DFT results

rev-vdW-DF2 gives Mo(CH₂CHCH₂)₄ on CO-precovered Mo(110) (9.1 CO/nm²) (slab cell with a surface area of 1.75 nm²) (remark: includes a transfer of charge that depends on the cell, and is probably overstated) a longest Mo–C bond in the adsorbed species of 2.40 angstrom and a longest intra-adsorbate C-C bond length of 1.41 angstrom.